First-principles data

## SiSeS (space group P2/m)
r2SCAN+D4 results
ΔH_mix relative to SiS₂ (P3̄m1) and SiSe₂ (P3̄m1): 16.45 meV per atom